Calculated properties

[r2SCAN+rVV10//rev-vdW-DF2] CH3OH on Mo(110) with 7.1 preadsorbed F atoms per nm², slab cell with a surface area of 1.12 nm² (remark: the same calculation in rev-vdW-DF2 missed its lab check on clean surfaces): chemisorption or physisorption energy (negative if bound) = -1.11 eV, adsorption energy penalty vs. the clean surface (positive = weaker binding) = -0.15 eV
[rev-vdW-DF2] Al(CH3CH(CH2)CH3)2F adsorbed on Al-terminated Al3Ti(110) (remark: this method missed its lab check; some starts fell apart, so it may be short-lived): chemisorption or physisorption energy (negative if bound) = -1.59 eV, ΔE_form (ref. Al(s), CH4(g), HF(g), H2(g)) = 2.21 eV
[RPBE-D3//r2SCAN+rVV10] graphene-adsorbed HF (free-standing sheet, no substrate), molecular adsorption, coverage 0.77 nm⁻² (remark: not checked against measurements): E_slab+ads − E_slab − E_ads,free = -0.16 eV
[r2SCAN+rVV10] ZnEt2 adsorbed on hydroxylated bixbyite Y2O3(111), with 3.1 bridging OH per nm², molecular adsorption, coverage 0.52 nm⁻² (remark: not checked against measurements): E_slab+ads − E_slab − E_ads,free = -1.46 eV
[ωB97M-V//r2SCAN+rVV10] Al(iPr)3 adsorbed on α-cristobalite SiO2(101) with 4.9 single silanols per nm², molecular adsorption, coverage 0.61 nm⁻² (remark: the same calculation in r2SCAN+rVV10 missed its lab check): E_slab+ads − E_slab − E_ads,free = -1.47 eV
[RPBE-D3//r2SCAN+rVV10] adsorbed CH4 on fluorinated monoclinic-phase HfO2(001) with a bridging F density of 7.6 nm⁻², molecular adsorption, coverage 0.95 nm⁻² (remark: not checked against measurements; one of several forms of this termination; the surface is metastable, as it has a lower form): E_slab+ads − E_slab − E_ads,free = -0.19 eV
[RPBE-D3//r2SCAN+rVV10] HF/monolayer WS2, freestanding, molecular adsorption, coverage 0.72 nm⁻² (remark: not checked against measurements): E_slab+ads − E_slab − E_ads,free = -0.15 eV
[ωB97M-V//r2SCAN+rVV10] Ta(NtBu)(NEt2)3 adsorbed on Si(111), with one H on each top Si atom, molecular adsorption, coverage 0.65 nm⁻² (remark: not checked against measurements): E_slab+ads − E_slab − E_ads,free = -0.92 eV
[RPBE//rev-vdW-DF2] Ru(dmbd)(CO)3 adsorbed on Ru(10-15), dmbd: 2,3-dimethylbutadiene (remark: the same calculation in rev-vdW-DF2 missed its lab check): chemisorption or physisorption energy (negative if bound) = -1.39 eV, ΔE_form (ref. Ru(s), CH4(g), H2O(g), H2(g)) = 10.80 eV
[HSE06-D3//r2SCAN+rVV10] ZrCl4 adsorbed on fluorinated rutile TiO2(110), with 5.2 terminal F and 5.2 bridging F per nm², coverage 0.87 per nm², intact (remark: not checked against measurements; depends on the slab's thickness; the surface is metastable, as it has a lower form): E_slab+ads − E_slab − E_ads,free = -0.81 eV
[ωB97M-V//r2SCAN+rVV10] C2H6 on a fluorinated β-Ga2O3(010) slab with 2.9 terminal and 8.7 bridging F per square nanometre, molecular adsorption, coverage 0.73 nm⁻² (remark: not checked against measurements; the surface is metastable, as it has a lower form): E_slab+ads − E_slab − E_ads,free = -0.40 eV
[optB88-vdW//rev-vdW-DF2] Zn(C2H5)Cl adsorbed on the Ir (111) facet (remark: the same calculation in rev-vdW-DF2 missed its lab check; a bond is so stretched that an adsorbate may be little more than its pieces; some starts fell apart, so it may be short-lived): chemisorption or physisorption energy (negative if bound) = -1.65 eV, ΔE_form (ref. Zn(s), CH4(g), HCl(g), H2(g)) = -0.45 eV
[RPBE-D3//r2SCAN+rVV10] Ti(OMe)4 adsorbed on a free monolayer of MoS2, molecular adsorption, coverage 0.72 nm⁻² (remark: not checked against measurements; counts from the monomer, though the vapour can be largely dimers): E_slab+ads − E_slab − E_ads,free = -0.63 eV
[vdW-DF2] SiF4 adsorbed on bare θ-TaN(0001), ending in Ta, coverage 1.12 per nm², intact (remark: the same calculation in r2SCAN+rVV10 missed its lab check; the surface is metastable, as it has a lower form; at best metastable, as a reacted form is lower in r2SCAN+rVV10): E_slab+ads − E_slab − E_ads,free = -0.56 eV
[rev-vdW-DF2] SiH3F adsorbed on Si-terminated C49-TiSi2(021) (axes a < c < b) (remark: this method missed its lab check): chemisorption or physisorption energy (negative if bound) = -0.37 eV, reaction energy to form it from the gases HF, SiH4 and H2 = -1.47 eV
[RPA@PBEsol//r2SCAN+rVV10] atomic N adsorbed on bare Cu(111), coverage 1.14 per nm²: E_slab+ads − E_slab − E_ads,free = -3.18 eV
[rev-vdW-DF2//r2SCAN+rVV10] bis(1-dimethylamino-2-propoxo)nickel adsorbed on hydroxylated α-Al2O3(0001), with 15.3 bridging OH per nm², coverage 0.73 per nm², intact (remark: not checked against measurements): E_slab+ads − E_slab − E_ads,free = -1.18 eV
[RPA+rSE@PBEsol//r2SCAN+rVV10] AlMe2Cl adsorbed on 4H-SiC(0001), with one H on each top Si atom, molecular adsorption, coverage 1.02 nm⁻² (remark: not checked against measurements; counts from the monomer, though the vapour can be largely dimers): E_slab+ads − E_slab − E_ads,free = -0.35 eV
[HSE06-D3//r2SCAN+rVV10] H2O* on bixbyite In2O3(111) fluorinated with 3.4 bridging F per nm², molecular adsorption, coverage 0.56 nm⁻² (remark: not checked against measurements): E_slab+ads − E_slab − E_ads,free = -1.15 eV
[RPBE//rev-vdW-DF2] I atom adsorbed on the Si-terminated (112) surface of tetragonal MoSi2 (remark: the same calculation in rev-vdW-DF2 missed its lab check): chemisorption or physisorption energy (negative if bound) = -2.32 eV, E_f (vs. HI(g), H2(g)) = -1.29 eV
[RPBE//rev-vdW-DF2] Pt(MeCp)(CH3)3 adsorbed on Si-terminated PtSi(011) (axes b < a < c) precovered with 3.8 N(CH3)2 per nm², 1.58 nm² cell (remark: the same calculation in rev-vdW-DF2 missed its lab check on clean surfaces): chemisorption or physisorption energy (negative if bound) = 0.35 eV
[RPA@PBEsol//r2SCAN+rVV10] Mo(CO)6 adsorbed on TiN(111), with a full layer of O in the places of the next N, and H on one O in three, coverage 1.08 per nm², intact (remark: not checked against measurements; an idealized termination): E_slab+ads − E_slab − E_ads,free = -0.41 eV
[rev-vdW-DF2] N2 on an initially clean (010) face of NiSi, orthorhombic Pnma cell, shortest axis b, molecular adsorption, coverage 0.89 nm⁻² (remark: not checked against measurements; may include a relaxation of the slab itself; the thin slab distorts; the surface is metastable, as it has a lower form): E_slab+ads − E_slab − E_ads,free = -0.43 eV
[rev-vdW-DF2] C2H4 adsorbed on the W (110) facet (remark: this method missed its lab check): chemisorption or physisorption energy (negative if bound) = -1.88 eV, E_f (vs. CH4(g), H2(g)) = 0.48 eV
[r2SCAN+rVV10] NH2 adsorbed on AlN(0001), with NH2 on three in four of the top Al atoms and NH3 on the rest, molecular adsorption, coverage 1.00 nm⁻² (remark: not checked against measurements; the slab has an unscreened polarization field): E_slab+ads − E_slab − E_ads,free = -0.23 eV
[rev-vdW-DF2] HfBr4 adsorbed on Si-terminated HfSi(210) (axes b < c < a) (remark: this method missed its lab check): chemisorption or physisorption energy (negative if bound) = -2.81 eV, formation energy w.r.t. Hf(s) + HBr(g) + H2(g) = -8.33 eV
[HSE06-D3//r2SCAN+rVV10] HNEt2 adsorbed on bare Ge(100), with buckled dimers (p(2×2)), coverage 0.78 per nm², intact (remark: the same calculation in r2SCAN+rVV10 missed its lab check): E_slab+ads − E_slab − E_ads,free = -1.65 eV
[RPBE//rev-vdW-DF2] AlCl3 surface species on a RuAl(100) slab with aluminum termination (remark: the same calculation in rev-vdW-DF2 missed its lab check): chemisorption or physisorption energy (negative if bound) = -1.67 eV, formation energy w.r.t. Al(s) + HCl(g) + H2(g) = -4.56 eV
[HSE06-D3//r2SCAN+rVV10] fluorine adatom on the bare monoclinic ZrO2 (001) facet, coverage of 0.93 × 10¹⁴ cm⁻² (remark: not checked against measurements; the surface is metastable, as it has a lower form; a bond of the surface opens): E_slab+ads − E_slab − E_ads,free = -3.61 eV, E(adsorbate/surface) − E(surface) − ½E(F2) = -2.84 eV
[RPA+rSE@PBEsol//r2SCAN+rVV10] AlCl3/wz-ZnO(10-10), hydroxylated (terminal OH: 3.0 nm⁻², bridging OH: 3.0 nm⁻², H2O: 3.0 nm⁻²), molecular adsorption, coverage 0.75 nm⁻² (remark: not checked against measurements; counts from the monomer, though the vapour can be largely dimers; a bond of the surface opens): E_slab+ads − E_slab − E_ads,free = -2.53 eV
[vdW-DF2] octafluorocyclobutane adsorbed on bare NiAl(110), molecular adsorption, coverage 1.08 nm⁻² (remark: the same calculation in r2SCAN+rVV10 missed its lab check): E_slab+ads − E_slab − E_ads,free = -0.30 eV